Simulation summary

At the r²SCAN+rVV10 level, orthorhombic Bi₂O₂S in Pnnm, #58 shows a bulk modulus of 67 GPa. At the DFT-r2SCAN level, μ-W₆Fe₇ shows a bulk modulus of 218 GPa. According to DFT-r2SCAN, tetragonal TiOF in P4₂/m, #84 has a bulk modulus of 143 GPa. According to r²SCAN+U, SmMnAlO5 in Pbam has a bulk modulus of 196 GPa. According to DFT-PBEsol, trigonal calcium nitride Ca₃N in P-3m1, #164 has a bulk modulus of 32 GPa. At the DFT-r2SCAN level, monoclinic lanthanum bismuth oxide La₃BiO₆ in P2₁/c, #14 shows a bulk modulus of 81 GPa. At the DFT-r2SCAN level, Ba2Au3 in Cmcm shows a bulk modulus of 40 GPa. At the DFT-r2SCAN level, rhombohedral Pd₃Te₂Se₆ in R-3, #148 shows a bulk modulus of 59 GPa.